Computed values

Compound & Space group & System & Functional & Remark & Result \\
\hline
MoReS$_{3}$Se & No. 8 & 2D sheet, 1L nanosheet & r2SCAN+SOC & - & calculated band gap 0.00 eV \\
MoN & P3m1 & La substituting for Mo, 1 in 18 & r²SCAN & - & electronic density of states near the Fermi level (within about 0.4 eV) 0.475 states/eV per atom \\
In2SbBi & P-4m2 & neutral Sb-on-In antisite, 32-atom cell, from the pure elements & r²SCAN & - & formation enthalpy 1.50 eV \\
Na5CuO2Te & P4/mmm & neutral Na vacancy (14-fold site), 36-atom cell & DD-RSH-CAM & - & total magnetic moment per cell 1 Bohr magnetons \\
Tl$_{3}$TiOF$_{5}$ & No. 1 & Nb$_\text{Ti}$, 1/4 substitution & r2SCAN+rVV10 & doubtful: it includes the strain energy of another functional's geometry & substitution energy E$_{sub}$ 2.28 eV \\
Cd$_{2}$OS & No. 8 & (010) slab, 7.7 Å thick film & HSE06 & - & calculated smallest direct gap 2.222 eV \\
SrZnF$_{4}$ (strontium zinc fluoride) & No. 15 & Ba$_\text{Sr}$, 1/4 substitution & HSE06 & doubtful: it includes the strain energy of another functional's geometry & substitution energy E$_{sub}$ 0.19 eV \\
Nb$_{2}$Mo$_{3}$Se$_{10}$ (niobium molybdenum selenide) & No. 8 & - & HSEsol & - & calculated band gap 0.00 eV \\
KSr$_{2}$RuO$_{5}$ (potassium strontium ruthenium oxide) & No. 71 & (010) slab, 6.1 Å thick film & r²SCAN & not the ground state & valence band maximum below the vacuum level 4.22 eV \\
Nb$_{2}$GeO$_{6}$ & No. 9 & vanadium incorporated on the Nb sublattice (site 2 of 2), 1/8 substitution & HSE06 & - & calculated largest spacing between adjacent energy levels near the Fermi level 2.332 eV; calculated electronic gap between occupied and empty levels 2.332 eV \\
Pd$_{2}$Ni$_{6}$N (palladium nickel nitride) & - & thin (111)-oriented layer, thickness: approx. 8 Å, indexing: ordered cell, substitution: Co for outermost Ni & LDA & - & electronic density of states near the Fermi level (within about 0.2 eV) 1.623 states/eV per atom; spin polarisation near the Fermi level -46.24 %; maximum local spin moment 1.481 Bohr magnetons \\
Ca$_{2}$LuSbO$_{6}$ & No. 148 & (11$\bar{2}$0) slab, 5.7 Å thick film & MACE-MPA-0 (machine-learned potential) & - & surface energy σ 1.13 J/m^2 \\
Mn$_{2}$FeB$_{2}$ (manganese iron boride) & No. 127 & - & SevenNet-l3i5 (machine-learned potential) & - & heat of formation -0.39 eV per atom \\
LaPdGa & P-6m2 & - & optB88-vdW & - & electronic density of states near the Fermi level (within about 0.4 eV) 0.760 states/eV per atom \\
zinc-blende SiGe & - & Se$_\text{Ge}$, 1/27 substitution & r²SCAN & - & lattice constant a 5.552 Å; mean dopant–neighbour distance over the 4 closest atoms 2.548 Å; volume change per atom 0.390 % \\
Li$_{5}$CuO$_{4}$ (lithium copper oxide) & No. 12 & neutral v$_\text{Li}$ (site 2 of 3), simulation box of 40 atoms & HSE06 & - & calculated largest spacing between adjacent energy levels near the Fermi level 1.911 eV; total magnetic moment per cell 1 Bohr magnetons; maximum local spin moment 0.253 Bohr magnetons \\
TiSnS4 & P3m1 & neutral Sn vacancy (site 2 of 2), 36-atom cell & r2SCAN+D3(BJ) & - & total magnetic moment per cell 4 Bohr magnetons; maximum local spin moment 0.421 Bohr magnetons \\
ZrTiPt$_{2}$Si$_{2}$ (zirconium titanium platinum silicide) & No. 115 & Ge$_\text{Si}$ (site 2 of 2), 1/8 substitution & PBEsol & - & substitution energy E$_{sub}$ 0.09 eV \\
Zr$_{2}$CoGe (zirconium cobalt germanide) & No. 11 & (001) slab, 20.6 Å thick film & PBEsol & - & surface energy σ 1.88 J/m^2 \\
HSbS$_{2}$ & No. 2 & neutral v$_\text{Sb}$, 32-atom cell, μ$_{i}$ = μ$_{i}$(pure element) & r²SCAN & doubtful: it includes the strain energy of another functional's geometry & formation enthalpy 2.62 eV \\
FeIr$_{2}$Pd intermetallic & No. 166 & (11$\bar{2}$0) slab, 5.4 Å thick film & r²SCAN & - & electronic density of states near the Fermi level (within about 0.2 eV) 1.151 states/eV per atom; spin polarisation near the Fermi level 0.39 %; maximum local spin moment 3.125 Bohr magnetons \\
Nb$_{6}$InGa intermetallic & No. 200 & - & PBEsol+DMFT & - & calculated band gap 0.00 eV \\
Ru$_{2}$Rh$_{2}$NiAl$_{5}$ intermetallic & - & thin (110)-oriented layer, about 8 Å thick, with iridium in place of the outermost ruthenium & HSE06 & - & work function Φ 4.84 eV \\
SrScAs (strontium scandium arsenide) & No. 139 & (100) slab, 4.4 Å thick film & MACE-MPA-0 (machine-learned potential) & - & surface energy σ 0.65 J/m^2 \\